Computed values

α-Al₂O₃, Alᵢ defect, charge +3, atom: Al with 6 O at 1.85 Å and 2 Al at 2.31 Å, part of the defect by r²SCAN => QTAIM atomic charge of Al in the ground state 2.48 e, Δq_Bader(Al) relative to the pristine bulk -0.03 e
bare AlN(10-10), surface Al atom (bonded to 3 N, and to Cl of the adsorbate; level with the adsorbate-free surface's top heavy atom; Al-N 1.79 to 1.90 Å, Al-adsorbate Cl 2.32 Å; one of 2 alike) beside intact adsorbed TiCl4, coverage 1.08 per nm² by r2SCAN on r2SCAN+rVV10 geometries (remark: partly dissociated, with a bond stretched by over 18%) => Q_Bader of Al (ground state) 2.39 e, q_Bader(Al) with the core hole (hole charge included) 2.62 e